Simulation summary

compound & space group & system & functional & remark & work function Φ [eV] \\
\hline
TiSiSb & P4/nmm & (100) surface, 5.4 Å film & PBEsol & - & 4.34 \\
Mg5Y & R32 & (10-10) surface, 8.0 Å film & HSE06 & - & 3.29 \\
monoclinic Ba3Zn4Ge2 & C2/m & (010) face, 6.6 Å film & r²SCAN+SOC & - & 2.94 \\
Co3Cu & R-3m & (11-20) surface, 4.9 Å film & HISS & doubtful: the cells may be in different spin or electronic states, so their differences needn't come from the stated change & 4.41 \\
YIrGe & Pnma & (010) surface, 4.3 Å film & PBEsol & - & 3.34 \\
rhombohedral TiMo4 & R-3m & (0001) face, 13.6 Å film & PBEsol & - & 4.02 \\
cubic Li2CdSb & Fm-3m & (110) face, 9.5 Å film & PBEsol & - & 3.61 \\
ThIrSi3 & I4mm & (100) surface, 6.4 Å film & HSE06 & - & 4.17 \\
MgLa2P2 & - & (100)-oriented film, about 12 Å thick (on the ordered crystal's own axes) & LDA & - & 3.17 \\
trigonal RuCo2Ag & P3m1 & (11-20) face, 7.9 Å film & HSE06 & - & 4.12 \\
hexagonal BaAuGe & P-6m2 & (11-20) face, 11.1 Å film & LDA & - & 3.03 \\
W3Mo & I4/mmm & (100) surface, 6.7 Å film & r²SCAN & - & 4.83 \\
rhombohedral TiV2C2 & R-3m & (11-20) face, 8.8 Å film & PBEsol & - & 3.60 \\
Pd3In & P63/mmc & (0001) surface, 20.4 Å film & r²SCAN & - & 4.84 \\
tetragonal SrNbIr & P4/nmm & (100) face, 6.8 Å film & r²SCAN+D3(BJ) & - & 3.23 \\
monoclinic tungsten diphosphide & - & (100) face, 11.1 Å film & SCAN+rVV10 & - & 4.83 \\